Within DD-r2SCAN, Nb on Hf's site next to a vacancy of O in monoclinic HfO2 (P21/c) (on the O site with 4 Hf neighbours at a mean 2.20 Å, net spin 1 μB at charge 0 and 2 μB at charge -1) (remark: the host also self-traps holes; such values missed their lab check) is found to have a PL band width W(0 K) for hole capture by the -1 state of 0.51 eV.